B1 magnesium sulfide(001) surface, 12.9 Å thick film by MACE-MPA-0 (machine-learned potential) -> E_surf 0.4 J m⁻²